DFT results

LiIr2Ga4 (space group P4/mmm) | DFT-r2SCAN | shear modulus: 38.1 GPa | Young's modulus: 105 GPa
FeSeI (space group I2_12_12_1) | DFT-r2SCAN | largest atomic moment: 3.41 μB | magnetisation: 0.00 T | lead of parallel spins over the best other order: -479 meV per magnetic atom
ThTe (space group Fm-3m) | r2SCAN+rVV10 | density: 9.54 g/cm³ | energy above competing phases: 98 meV/atom | cohesive energy: 5.55 eV/atom | states at Fermi level: 0.81 per eV per atom [experiment: ThTe (CsCl type, Pm-3m): density 10.63 g/cm³ (X-ray density)]
SrIrGe2As (space group I4mm) | DFT-r2SCAN | density: 8.15 g/cm³ | energy above competing phases: 37 meV/atom | cohesive energy: 4.57 eV/atom | states at Fermi level: 0.27 per eV per atom
RbPbF3 (space group R-3) | DFT-HSE06 | energy of formation: -2.55 eV per atom
Co2NbO6 (space group P4_2/mnm) | DFT-r2SCAN | volume: 9.7 Å³ per atom
Li4CoFe2O7 (space group C2) | r2SCAN+U | largest atomic moment: 3.68 μB | magnetisation: 0.00 T | lead of parallel spins over the best other order: -251.1 meV per magnetic atom
La2CrO2Br4 (space group P2_1/m) | r2SCAN+U | volume: 26.4 Å³ per atom